Calculated properties

RuW2Se4 (P-1)
functional: r2SCAN
formation energy: -0.55 eV/atom

ZrTi2S (Pnma)
functional: r2SCAN
formation energy: -0.95 eV/atom

Rb4NaNp3S8 (R-3m)
functional: r²SCAN+rVV10
formation energy: -1.77 eV/atom

Rb3Sr2NpO6 (C2/m)
functional: r²SCAN+U
formation energy: -2.65 eV/atom

ordered AuI0.5Br0.5 (P2/c)
functional: r²SCAN+rVV10
formation energy: -0.05 eV/atom

C6H10Ba2O12S2 (P2_1/m)
functional: r²SCAN+rVV10
formation energy: -1.22 eV/atom

Rb2PtCl4F2 (I4/mmm)
functional: r²SCAN+rVV10
formation energy: -1.80 eV/atom

Ag4Au5Sn (P4/mmm)
functional: r2SCAN
formation energy: -0.03 eV/atom

ScTa4Mn5 (P4/mmm)
functional: r2SCAN
formation energy: -0.05 eV/atom

ZrCuSi (P4/nmm)
functional: r2SCAN
formation energy: -0.71 eV/atom

SrInUBr6 (P-31c)
functional: r²SCAN+U
formation energy: -1.75 eV/atom

Ti5CuGa4 (P4/mmm)
functional: r2SCAN
formation energy: -0.44 eV/atom

DyScSb (P4/nmm)
functional: r²SCAN+rVV10
formation energy: -1.02 eV/atom

K2CdGeBr6 (R3)
functional: r²SCAN+rVV10
formation energy: -1.26 eV/atom

CaLaNiFeO6 (Pc)
functional: r²SCAN+U
formation energy: -2.36 eV/atom

La2HfPt4Si3 (P-4m2)
functional: r2SCAN
formation energy: -1.15 eV/atom